First-principles data

Compound; Space group; System; Functional; Volume [Å³/atom]
Heusler UNi2In; -; -; SevenNet-l3i5 (machine-learned potential); 17
Mg2ScNi9; R-3m; -; DFT (PBEsol); 12
ScGe2SbTe5; P3m1; (0001) in-plane biaxial strain of -2%; r²SCAN+rVV10; 28
Fe9Al2Ga; C2/c; -; DFT (PBEsol); 11